First-principles data

Compound  Symmetry  Theory  Interband ε_2 at 0.5 eV  Interband ε_2 at 0.75 eV  Interband ε_2 at 1 eV  Interband ε_2 at 1.25 eV  Interband ε_2 at 1.5 eV  Interband ε_2 at 2 eV
hexagonal Y2IrGa3  P6_3/mmc  DFT (r2SCAN)  22  21  26  29  23  20